Calculated properties

LDA predicts that MoWTaTi [Pmmm] (remark: doubtful: it includes the strain energy of another functional's geometry) has a formation energy of -0.05 eV/atom. PBEsol predicts that MgSnZn3O5 [Imm2] has a formation energy of -1.57 eV/atom. PET-OMat-S (machine-learned potential) predicts that WZrSi [Fmmm] has a formation energy of -0.43 eV/atom. rVV10 gives Ge$_2$NiF$_6$ [P-3] a formation energy of -2.03 eV/atom. PBEsol gives Al$_4$CuIr$_5$ [P4/mmm] a formation energy of -0.72 eV/atom. LDA predicts that C15 TaV2 [Fd-3m] has a formation energy of -0.10 eV/atom. MACE-MPA-0 (machine-learned potential) gives TiPS [P4/nmm] a formation energy of -0.98 eV/atom. HSE06 gives MgIrZn2 [I4/mmm] a formation energy of -0.35 eV/atom. PET-MAD-S 1.6 (machine-learned potential) predicts that Mg$_2$Pb$_2$S$_3$Se [Pmm2] has a formation energy of -0.98 eV/atom. PET-OMAD-S (machine-learned potential) gives In2Sc3P3N2 [C2/m] a formation energy of -0.81 eV/atom. PBEsol predicts that GaMnTi [I4mm] has a formation energy of -0.39 eV/atom. HSE06 gives Li2MoOF5 [Cm] a formation energy of -2.77 eV/atom. RPA@r2SCAN gives KIrS2 [P-3m1] a formation energy of -0.89 eV/atom. LDA predicts that orthorhombic SnSe [Pnma] has a formation energy of -0.43 eV/atom. As measured, it has a formation enthalpy of -88.7 kJ/mol (298.15 K). PET-OMat-S (machine-learned potential) predicts that Y2ErAuZn2 [P-3m1] has a formation energy of -0.55 eV/atom. HSE06+D3(BJ) gives Bi2SSeTe [P21/m] (remark: doubtful: it includes the strain energy of another functional's geometry) a formation energy of -0.35 eV/atom. optB86b-vdW predicts that MoTa$_2$C$_2$Si [I4mm] (remark: doubtful: it includes the strain energy of another functional's geometry) has a formation energy of -0.18 eV/atom. LDA predicts that Mg2OS [I-42d] has a formation energy of -2.18 eV/atom. r2SCAN gives LiNa$_3$Se$_2$ [P-4m2] a formation energy of -1.28 eV/atom. r2SCAN gives BaTa2As2O11 [R-3m] a formation energy of -2.44 eV/atom. PBEsol+D3(BJ) predicts that ordered HgS0.25Se0.25Te0.5 [P-42m, tetragonal] (remark: doubtful: it includes the strain energy of another functional's geometry) has a formation energy of -0.11 eV/atom. r2SCAN+D4 predicts that Al$_3$GaSb$_4$ [Pmm2] has a formation energy of -0.23 eV/atom. r2SCAN gives In$_3$AlMg$_2$O$_8$ [R-3m] a formation energy of -2.36 eV/atom. TM gives Sn$_2$Mg$_2$Sr [I4/mmm] a formation energy of -0.48 eV/atom.